With r2SCAN, we obtain for the titanium indium germanide TiIn$_{2}$Ge (I4/mmm, #139) (remark: the magnetic order is undecided) a magnetic moment of 0.1 μB per atom. Calculations on Cr$_{3}$Si$_{4}$O$_{12}$ (P-1, #2) with r2SCAN+U+rVV10 (remark: the magnetic order is undecided) yield a magnetic moment of 0.1 μB per atom. Calculations on the magnesium palladium indium antimonide Mg$_{2}$Pd$_{2}$InSb$_{3}$ (P6$_{3}$mc, #186) with r2SCAN+rVV10 yield a magnetic moment of 0.0 μB per atom. Calculations on the lanthanum magnesium germanide La$_{2}$Mg$_{3}$Ge$_{3}$ (R-3m, #166) with r2SCAN yield a magnetic moment of 0.0 μB per atom. Calculations on intermetallic Ca$_{3}$LaMnBi$_{5}$ (R-3m, #166) with r2SCAN yield a magnetic moment of 0.0 μB per atom. Calculations on the manganese iron sulfide Mn$_{5}$Fe$_{2}$S$_{8}$ (Aea2, #41) with r2SCAN yield a magnetic moment of 1.0 μB per atom. Calculations on intermetallic Sc$_{16}$IrGa$_{6}$Al$_{9}$ (Fm-3m, #225) with r2SCAN yield a magnetic moment of 0.0 μB per atom. Calculations on the titanium oxide Ti$_{3}$O (P6$_{3}$/mmc, #194) with r2SCAN yield a magnetic moment of 0.0 μB per atom. Calculations on the vanadium molybdenum gallium boride VMo$_{2}$GaB$_{4}$ (Pmmm, #47) with r2SCAN yield a magnetic moment of 0.0 μB per atom. With r2SCAN, we obtain for intermetallic Gd$_{3}$Ni$_{2}$Pb (P2$_{1}$/m, #11) a magnetic moment of 3.7 μB per atom. With r2SCAN, we obtain for CoTi2WN5 (C2/m) (remark: the magnetic order is undecided) a magnetic moment of 0.1 μB per atom. With r2SCAN, we obtain for CdSiN$_{2}$ (I-42d, #122) a magnetic moment of 0.0 μB per atom. With r2SCAN+rVV10, we obtain for the lanthanum iron sulfide La$_{2}$FeS$_{4}$ (P2$_{1}$/c, #14) a magnetic moment of 0.0 μB per atom. With r2SCAN+rVV10, we obtain for the mercury zinc oxide Hg$_{2}$ZnO$_{3}$ (P6$_{3}$/mmc, #194) a magnetic moment of 0.0 μB per atom. With r2SCAN, we obtain for TiTcO4 (P-421m) a magnetic moment of 0.0 μB per atom. With r2SCAN, we obtain for the calcium niobium oxide Ca$_{5}$Nb$_{3}$O$_{12}$ (P2$_{1}$/c, #14) a magnetic moment of 0.0 μB per atom. Calculations on NiZrF6 (R-3) with r2SCAN+U yield a magnetic moment of 0.0 μB per atom. With r2SCAN+rVV10, we obtain for V4SiAs4 (P4/mcc) a magnetic moment of 0.0 μB per atom. With r2SCAN, we obtain for the lutetium indium fluoride LuInF$_{6}$ (Fm-3m, #225) a magnetic moment of 0.0 μB per atom. With r2SCAN+rVV10, we obtain for the aluminum zirconium selenide AlZr$_{2}$Se$_{6}$ (Pm, #6) a magnetic moment of 0.0 μB per atom. With r2SCAN, we obtain for LuFe3 (R-3m) a magnetic moment of 1.6 μB per atom. With r2SCAN+rVV10, we obtain for intermetallic ScAg$_{3}$GaBi$_{3}$ (P4/nmm, #129) a magnetic moment of 0.0 μB per atom. With r2SCAN, we obtain for intermetallic SrCaNd$_{2}$Co$_{4}$ (Pmm2, #25) (remark: 4f moments left out; the magnetic order is undecided) a magnetic moment of 0.8 μB per atom. With r2SCAN, we obtain for the strontium molybdenum tin arsenide SrMo$_{2}$SnAs$_{6}$ (P-3m1, #164) a magnetic moment of 0.0 μB per atom.